DFT results

Crystal  Symmetry  Case  Functional  Remark  Result
quartz-type GeO$_2$  -  Ta in an interstitial position (Ta$_{i}$)  r²SCAN  the spin is unsure; a lower state may be missing  number of unpaired electrons in the +5 charge state 0.0
wurtzite BeO  P63mc  Si on O's site  r²SCAN  the spin is unsure  number of unpaired electrons in the -2 charge state 0.0
cuprite (Cu$_2$O)  -  Fe in an interstitial position (Fe$_{i}$)  r²SCAN  a lower state may be missing  number of unpaired electrons in the +2 charge state 4; number of unpaired electrons in the +1 charge state 3; Fe local moment for q = +2 (PAW sphere) 3.13 μ_B; Fe local moment for q = +1 (PAW sphere) 2.97 μ_B
GaAl7N8  Cm  Be on Ga's site, an ordered alloy  r²SCAN  -  number of unpaired electrons in the 0 charge state 1; number of unpaired electrons in the -1 charge state 0.0